Computed values

Within optB88-vdW//rev-vdW-DF2, the reaction MoO2Br2* → MoOBr2* + O* on Mo(110) precovered with 5.3 Br per nm² (1.12 nm² cell) (remark: the same calculation in rev-vdW-DF2 missed its lab check on clean surfaces' barriers; the saddle has no imaginary mode on a rigid slab; the layer rearranges into a higher form than its reference, and a lower one may exist) is found to have an apparent activation energy relative to the gas-phase reactant of -3.42 eV and a difference in gas-referenced transition-state energy between the covered and clean surfaces (covered − clean) of 1.61 eV.
Within r2SCAN+rVV10//rev-vdW-DF2, the reaction Ru(acac)3* → Ru(CH3C(O)CHC(CH2)O)(acac)2* + H* on Ru(0001) precovered with 1.3 acac per nm² (1.59 nm² cell, acac: acetylacetonate) (remark: the same calculation in rev-vdW-DF2 missed its lab check on clean surfaces' barriers; any barrier to entering the layer is left out) is found to have an apparent activation energy relative to the gas-phase reactant of -2.90 eV.